DFT results

Compound	Symmetry	Case	Functional	Volume [Å³ per atom]
Pb4Sn3Se2Te5	R3m, rhombohedral	-	PET-OMat-S (machine-learned potential)	32.8
ordered RuSi0.75Ge0.25	R3, rhombohedral	-1.2% uniaxial strain along [1-100]	HSE	13.1